Computed values

| crystal | space group | theory | remark | result |
|---|---|---|---|---|
| FePtAl | Cmcm | DFT (r2SCAN) | metallic, and in good metals electrons carry most of the heat | Pugh's ductility index (B/G) 2.44; speed of longitudinal sound waves 5.05 km s⁻¹; transverse sound velocity 2.60 km s⁻¹; Debye-averaged speed of sound 2.91 km s⁻¹; characteristic Debye temperature Θ 363 K; κ$_{min}$ 1.0 W/m·K |
| CsRb$_{3}$Np$_{2}$S$_{6}$ | C2/m | r²SCAN+rVV10 | - | V/N 31 Å^3/atom |
| Y3RhAl3Ge2 | P-62m | DFT (r2SCAN) | - | bulk modulus B$_{0}$ 100 GPa |
| Mn$_{3}$Pd$_{4}$Ga | I4/mmm | DFT (r2SCAN) | - | bulk modulus B$_{0}$ 145 GPa |
| Zr$_{5}$RhCu$_{4}$ | P4/mmm | DFT (r2SCAN) | - | DOS at the Fermi level 0.67 per eV per atom |
| CrNi$_{5}$Pd$_{2}$ | I4/mmm | DFT (r2SCAN) | - | V/N 12 Å^3/atom |
| AuCd-type MoIr | - | DFT (r2SCAN) | - | ρ × λ (worst axis) 8.20 ×10⁻¹⁶ Ω m² |
| ZrRhIn$_{2}$ | Cmcm | DFT (r2SCAN) | - | CIELAB lightness L* 81; a* value -2; CIELAB b* 8; chroma C* 8 |
| HfTi6Sn6 | P6/mmm | DFT (r2SCAN) | - | calculated SOC-corrected band gap 0.00 eV |
| Sc3Ru2Cd | P4/mmm | DFT (r2SCAN) | - | mean net atomic charge of Sc from Bader analysis 1.47 e; mean net atomic charge of Ru from Bader analysis -1.75 e; mean net atomic charge of Cd from Bader analysis -0.92 e |
| Ti4ZnGe7 | I-4m2 | DFT (r2SCAN) | - | number of electrons in occupied 4p states per Ge atom 2.9; occupied Ge 4p band center relative to the Fermi level -3.71 eV |
| Sc$_{5}$Ti$_{3}$N$_{8}$ | R-3m | DFT (r2SCAN) | metallic, and in good metals electrons carry most of the heat | electronic thermal conductivity at 300 K from the Wiedemann–Franz law (PBEsol) 55 W/m·K; Pugh's ductility index (B/G) 1.30; speed of longitudinal sound waves 10.2 km s⁻¹; transverse sound velocity 6.29 km s⁻¹; Debye-averaged speed of sound 6.94 km s⁻¹; characteristic Debye temperature Θ 942 K; κ$_{min}$ 2.6 W/m·K |
| KAuPaTe$_{3}$ | Cmcm | r²SCAN+rVV10 | - | EFG tensor eigenvalue V$_{zz}$ for K -0.114 ×10²¹ V/m²; EFG asymmetry parameter η at the K site 0.89; absolute value of eQV_zz/h at the potassium nucleus 0.166 MHz; highest K NQR frequency 0.093 MHz |
| Sc$_{2}$HfCo$_{3}$ | P4/mmm | DFT (r2SCAN) | - | ρ × λ (worst axis) 15.3 ×10⁻¹⁶ Ω m²; current spin polarization 61 % |
| YNiPt | Imma | DFT (r2SCAN) | - | DOS at the Fermi level 0.45 per eV per atom |
| RbBiIF$_{3}$ | C2/m | r²SCAN shifted to the HSE06 gap + SOC | - | direct-transition absorption onset at α = 1 × 10⁴ cm⁻¹ 3.14 eV; calculated optical absorption onset relative to E$_{g}$ 0.10 eV; direct-transition absorption onset at α = 10 × 10⁴ cm⁻¹ 3.43 eV; α$_{dir}$(589 nm) 0.00 per μm; ideal solar cell efficiency for a 0.5 μm thick absorber with direct absorption only 3.0 % |
| Cs2GaBr5 | I4mm | r²SCAN+rVV10 shifted to the HSE06 gap | - | n$_{⊥c}$ (λ = 589 nm) 1.82; refractive index at 589 nm for light polarized along c 1.76 |
| Ni3PtO | Pm-3m | DFT (r2SCAN) | - | imaginary part of the interband dielectric function at 0.5 eV 71; imaginary part of the interband dielectric function at 0.75 eV 43; imaginary part of the interband dielectric function at 1 eV 34; imaginary part of the interband dielectric function at 1.25 eV 32; imaginary part of the interband dielectric function at 1.5 eV 29; imaginary part of the interband dielectric function at 2 eV 19 |
| Ca$_{2}$NiZn$_{3}$Ga$_{4}$ | P-4m2 | DFT (r2SCAN) | - | 450 nm reflectance 53 %; 550 nm reflectance 58 %; 633 nm reflectance 68 %; 650 nm reflectance 68 % |
| Ce$_{3}$Pt$_{3}$InSn$_{2}$ | Amm2 | DFT (r2SCAN) | - | Ce-projected spin moment magnitude from a calculation with spin-orbit coupling 0.91 μB |
| (BrF$_{4}$)(AsF$_{6}$) | P-1 | r²SCAN+rVV10 | - | energy above the hull (EAH) 2 meV/atom; cohesive energy 2.77 eV atom⁻¹; ρ 3.24 g/cc |
| IrPd$_{3}$In$_{4}$ | P4/mmm | DFT (r2SCAN) | - | ρ × λ (worst axis) 13.1 ×10⁻¹⁶ Ω m² |
| La$_{3}$InSe$_{6}$ | Cmc2$_{1}$ | r²SCAN+rVV10 shifted to the HSE06 gap | - | refractive index along the a axis at 589 nm 2.80; refractive index for 589 nm light polarised parallel to the b-axis 2.75; refractive index at 589 nm for light polarized along c 2.86 |
| ScHfCuZn | P4mm | DFT (r2SCAN) | - | Sc-3d N(E$_{F}$) per eV per Sc atom 1.24; Hf-5d N(E$_{F}$) per eV per Hf atom 1.27; Cu-3d N(E$_{F}$) per eV per Cu atom 0.23; Zn-3d N(E$_{F}$) per eV per Zn atom 0.020 |